Simulation summary

At the PBE level, orthorhombic SrLuO2Br (space group No. 63) shows a ΔHf of -2.81 eV/atom.
At the r2SCAN level, Ba5Sb3As (space group P63/mcm) shows a total magnetic moment per atom of 0.15 Bohr magnetons per atom.
According to r²SCAN+U, Cu2Mn3F10 (space group P-1) has a D_calc of 4.36 g/cm³ and an energy relative to competing phases of 43 meV atom⁻¹.
At the r2SCAN level, monoclinic Ca5N6 (space group No. 12) shows a ΔHf of -0.74 eV/atom.
According to r2SCAN, orthorhombic Mn3Co (space group No. 71) has a shear modulus G of 68.2 GPa and an elastic modulus (E) of 170 GPa.
At the r2SCAN level, thortveitite-type scandium disilicate shows a total magnetic moment per atom of 0.00 Bohr magnetons per atom.
At the r2SCAN level, orthorhombic Au3Zn (space group No. 74) shows a D_calc of 16.34 g/cm³, an energy relative to competing phases of 27 meV atom⁻¹, an E_coh of 3.06 eV/atom and a density of states at the Fermi level of 0.30 per eV per atom.
At the r²SCAN+rVV10 level, cubic indium(I) chloride (space group No. 225) shows a shear modulus G of 4 GPa and an elastic modulus (E) of 11 GPa.